r2SCAN predicts that a neutral Ti vacancy defect (site 4 of 4) in Al1 Cu1 Ti2 (space group P3m1, no. 156) (32-atom supercell, elemental reference states) has a defect formation energy of 1.2 eV.

mBEEF predicts that a (110)-oriented surface of post-perovskite calcium stannate (d_slab = 12.0 Å) has an EA of 3.8 eV.

PBEsol predicts that Ag3 Au1 Mg2 Y2 (space group I4mm, no. 107) has a bulk elastic modulus of 73 GPa.

PBEsol gives a (0001)-oriented surface of Fe3 Pt1 (space group P6_3/mmc, no. 194) (d_slab = 10.6 Å) a γ_surf of 2.2 J m-2.

vdW-DF-cx gives a neutral Se vacancy defect (next to 1 Mo and 2 Re) in Mo3 Re1 S4 Se4 (space group Pmm2, no. 25) (24-atom supercell, elemental reference states) (remark: doubtful: it includes the strain energy of another functional's geometry) a defect formation energy of 2.0 eV.

GW (G₀W₀@r2SCAN) gives an isolated sheet of Cl1 Sc1 Se1 (space group Pmmn, no. 59) (layer number N = 1) a calculated minimum direct band gap of 3.653 eV.

rVV10 predicts that S1 Sb2 Se2 (space group Cm, no. 8) has a volume of 27 Å^3/atom.

rVV10 gives a neutral Te-on-Ge antisite in Ge1 Pt1 Te1 (space group Pca2_1, no. 29) (24-atom supercell) a calculated energy separation between the highest filled and lowest empty states of 0.000 eV.

PBEsol predicts that the (010) surface of Zn4SSe3 (space group Cm) (9.8 Å film) has an E_vac − E_VBM of 5.7 eV.

PBEsol gives a substitutional Au impurity at the Ag site (site 3 of 3) in Ag4 Al3 Ca2 Zn1 (space group P-4m2, no. 115) (1 out of 16) a D(E) averaged from about 0.4 eV below to about 0.4 eV above E_F of 0.491 states/eV per atom.

HSE06 gives Ag2 In2 S1 Se1 Te2 (space group C2, no. 5) a crystal density of 5.586 g cm⁻³, an average nearest-neighbor distance of 2.613 Å, a lattice parameter along the a axis of 13.63 Å, a lattice parameter b of 6.374 Å, a cell length c of 6.216 Å and a lattice angle β of the conventional cell of 116.6 degrees.

BEEF-vdW gives Hf2NiGeSi (space group C2/m) (remark: doubtful: it includes the strain energy of another functional's geometry) an E_f of -0.8 eV atom⁻¹.

PET-OMat-S (machine-learned potential) gives a (010)-oriented surface of Cd2 Hg1 Se2 Te1 (space group Cm, no. 8) (d_slab = 11.0 Å) a γ_surf of 0.2 J m-2.

HSE06 gives a neutral Si vacancy defect (site 3 of 6) in Si6 Sn1 (space group C2/m, no. 12) (Sn-rich case, periodic cell with 42 atoms) (remark: doubtful: it includes the strain energy of another functional's geometry) a defect formation energy of 2.8 eV.

optPBE-vdW gives a (010)-oriented surface of Al2 Co1 Ni2 Ti1 (space group Cmmm, no. 65) (d_slab = 12.4 Å) (remark: doubtful: it includes the strain energy of another functional's geometry) a γ_surf of 1.4 J m-2.

HSE06+D3(BJ) predicts that a neutral O interstitial defect in Cl6 In1 Sb1 (space group P312, no. 149) (24-atom supercell) has a calculated largest E_g near the Fermi energy of 3.651 eV and a calculated energy separation between the highest filled and lowest empty states of 3.651 eV.

r2SCAN gives Ge3 Mo1 Si1 W1 (space group Amm2, no. 38) a D(E) averaged from about 0.4 eV below to about 0.4 eV above E_F of 0.179 states/eV per atom.

HSE06 gives a (110) film of La2AuGe (about 10 Å thick (on the ordered crystal's own axes), with Y for the outermost La) a calculated bandgap energy of 0.0 eV.

PBEsol gives a (010)-oriented surface of B4 Fe3 (space group Immm, no. 71) (d_slab = 4.4 Å) a D(E) averaged from about 0.2 eV below to about 0.2 eV above E_F of 0.809 states/eV per atom, a spin polarization P close to the Fermi level of -54.80 % and a maximum local spin moment of 1.620 Bohr magnetons.

BEEF-vdW predicts that a (010)-oriented surface of Cs1 In1 P2 Zn1 (space group C2/m, no. 12) (d_slab = 4.2 Å) has an EA of 2.8 eV.

PBEsol gives S substituting for Te in AgAuTe (space group C2/m) (25% S) a D(E) averaged from about 0.4 eV below to about 0.4 eV above E_F of 0.190 states/eV per atom.

HSE06 gives a substitutional Se impurity at the Te site (site 1 of 2) in Cd1 S4 Te2 Zn5 (space group P3m1, no. 156) (1 out of 8) (remark: doubtful: it includes the strain energy of another functional's geometry) a substitution energy E_sub of -0.7 eV.

MACE-MPA-0 (machine-learned potential) predicts that Sc4IrCu2Zn (space group R-3m) has a Voigt–Reuss–Hill shear modulus of 47.50 GPa, a Hill-averaged Young's modulus of 121.8 GPa, a C11 of 158.0 GPa, a C12 of 61.23 GPa, a C13 of 55.18 GPa and a C33 of 177.9 GPa.

HSE06 predicts that neutral interstitial O in Al4 O7 V1 (space group Cmcm, no. 63) (24-atom supercell) has a max. displacement of host atoms of 1.970 Å.